Computed values

crystal	space group	theory	C33 [GPa]	C44 [GPa]	ν_H	longitudinal wave velocity of the polycrystalline aggregate [km/s]	polycrystalline transverse sound velocity [km/s]	θ_D from the mean sound velocity [K]
Ta2Si	I4/mcm, tetragonal	r²SCAN	360.0	140.9	0.278	5.373	2.981	392.0
Pb4Si3C	P3m1	HSE06	126.7	26.41	0.258	3.669	2.095	231.9